PBEsol on r2SCAN geometries predicts that one impact of a neutral 25 eV Ar atom on Si(100)-(2×1), with one OH and one H on each dimer, and every OH on the same side of the row, after 3.4 exchanges per nm² of OH for Cl (incident along the normal, on a line that passes 1.39 Å from Cl 1.9 Å above the top and 1.74 Å from Si 0.1 Å below the top, slab at 0 K, at the moment of the greatest force on the projectile) (remark: not checked against measurements; one trajectory, not a mean) has a potential energy referenced to the undisturbed surface and a distant projectile of 5.81 eV.